padmaite (PdBiSe), neutral Pd_Se defect, 24-atom cell, μi = μi(pure element) / hybrid DFT (HSE06) (remark: doubtful: it includes the strain energy of another functional's geometry) / formation energy E_f 1.15 eV